Compound & System & Theory & Remark & Reaction energy from total electronic energies [eV] & Δ$_{r}$G at 200 °C, p$_{i}$ = 1 bar for every gas [eV] & Δ$_{r}$G at 300 °C, p$_{i}$ = 1 bar for every gas [eV] & Δ$_{r}$G at 400 °C, p$_{i}$ = 1 bar for every gas [eV] \\
\hline
reaction Ru(tmm)(CO)3(g) + 1/2 Si2H6(g) → RuSi(s) + 2 C2H4(g) + 3 CO(g) + 1/2 H2(g) & tmm: trimethylenemethane & RPBE//rev-vdW-DF2 & this method missed its lab check, putting depositions too far uphill & 0.93 & -1.95 & -2.52 & -3.08 \\
conversion of one MoO$_{2}$I$_{2}$(g) with 3 CH$_{3}$CH(CH$_{3}$)OH(g) to Mo(s), releasing 3 CH$_{3}$C(CH$_{3}$)O(g), 2 H$_{2}$O(g) and 2 HI(g) & - & optB88-vdW//rev-vdW-DF2 & this method missed its lab check, putting depositions too far uphill & 2.98 & 0.32 & -0.15 & -0.62 \\
reaction CoCp(CO)2(g) + 6 SiH2Cl2(g) → CoSi2(s) + 4 SiHCl3(g) + 5/2 C2H2(g) + 2 CO(g) + 4 H2(g) & - & optB88-vdW//rev-vdW-DF2 & this method missed its lab check, putting depositions too far uphill & 5.19 & 1.41 & 0.73 & 0.03 \\
the reaction Ir(C2H4)2(acac)(g) + 3 NH3(g) → Ir(s) + 2 C2H4(g) + 3 HCN(g) + 2 CO(g) + 13/2 H2(g) & acac: acetylacetonate & r²SCAN+rVV10//rev-vdW-DF2 & this method missed its lab check, putting depositions too far uphill & 10.50 & 2.42 & 1.09 & -0.25 \\
net deposition reaction Ni(CO)$_{4}$ (g) + 2 SiH$_{3}$N(CH$_{3}$)$_{2}$ (g) -> NiSi$_{2}$ (s) + 2 CH$_{3}$NCH$_{2}$ (g) + 4 CO (g) + 4 H$_{2}$ (g) & - & RPBE//rev-vdW-DF2 & this method missed its lab check, putting depositions too far uphill & 4.07 & -0.82 & -1.70 & -2.58 \\
reaction 40/13 Al3Ta(s) + TaCp(CO)4(g) → 4/3 Al2O3(s) + 1.641 Al4C3(s) + 53/13 TaC(s) + 5/2 H2(g) & - & rev-vdW-DF2 & this method missed its lab check, putting depositions too far uphill & -19.37 & -19.75 & -19.68 & -19.61 \\
the reaction Rh(C2H4)2Cp(g) + 5/2 CH3OH(g) → Rh(s) + 2 C2H4(g) + 5/2 HCHO(g) + 5/2 C2H2(g) + 5/2 H2(g) & - & rev-vdW-DF2 & this method missed its lab check, putting depositions too far uphill & 8.48 & 3.29 & 2.41 & 1.53 \\
reaction NiCp2(g) + 1/3 Si3H8(g) → NiSi(s) + 2 CpH(g) + 1/3 H2(g) & - & r²SCAN+rVV10//rev-vdW-DF2 & this method missed its lab check, putting depositions too far uphill & -1.75 & -2.21 & -2.32 & -2.43 \\
reaction 3 RhCl(PF3)2(g) + 11/2 SiH3CH3(g) → Rh3Si4(s) + 6 PF3(g) + 3/2 SiCl2(g) + 33/4 H2(g) + 11/2 CH3(g) & - & optB88-vdW//rev-vdW-DF2 & this method missed its lab check, putting depositions too far uphill & 6.34 & -2.82 & -4.45 & -6.09 \\
reaction RuCp2(g) + Al(C2H5)3(g) → RuAl(s) + 2 CpH(g) + 3 C2H4(g) + 1/2 H2(g) & - & r²SCAN+rVV10//rev-vdW-DF2 & this method missed its lab check, putting depositions too far uphill & 1.73 & -0.97 & -1.48 & -1.97 \\
reaction 15 Ni2Si(s) + Ni(Me-amd)2(g) → Ni31Si12(s) + Si3N4(s) + 7/2 C(s) + 9/2 CH4(g) & Me-amd: N,N'-dimethylacetamidinate & r²SCAN+rVV10//rev-vdW-DF2 & this method missed its lab check, putting depositions too far uphill & -9.16 & -11.00 & -11.30 & -11.60 \\
reaction 2 Ni(CH2CHCH2)Cp(g) + SiHCl3(g) + 3 H2(g) → Ni2Si(s) + 2 CpH(g) + 2 CH3CHCH2(g) + 3 HCl(g) & - & optB88-vdW//rev-vdW-DF2 & this method missed its lab check, putting depositions too far uphill & -1.14 & -1.90 & -2.12 & -2.33 \\
net deposition reaction TiF$_{4}$ (g) + 8 SiHCl$_{3}$ (g) -> TiSi$_{2}$ (s) + 4 SiCl$_{4}$ (g) + 2 SiF$_{2}$ (g) + 8 HCl (g) & - & RPBE//rev-vdW-DF2 & this method missed its lab check, putting depositions too far uphill & 8.47 & 5.35 & 4.74 & 4.14 \\
reaction Ti(N(CH3)2)4(g) + 7/2 [AlH(CH3)2]2(g) → TiAl2(s) + 4 Al(N(CH3)2)(CH3)2(g) + AlH2(CH3)(g) + 5 CH4(g) & - & r²SCAN+rVV10//rev-vdW-DF2 & this method missed its lab check, putting depositions too far uphill & -1.12 & -4.16 & -4.82 & -5.47 \\
RuO$_{4}$ (g) + 2 N$_{2}$H$_{4}$ (g) = Ru (s) + 2 N$_{2}$ (g) + 4 H$_{2}$O (g) & - & optB88-vdW//rev-vdW-DF2 & this method missed its lab check, putting depositions too far uphill & -6.76 & -9.14 & -9.58 & -10.03 \\
reaction W((CH3)3CN)2(N(CH3)2)2(g) + 4 SiH3Cl(g) → WSi2(s) + 2 CH3C(CH2)CH3(g) + 2 CH3NCH2(g) + 2 SiCl2(g) + 5 H2(g) + 2 NH3(g) & - & optB88-vdW//rev-vdW-DF2 & this method missed its lab check, putting depositions too far uphill & 4.66 & -1.07 & -2.17 & -3.27 \\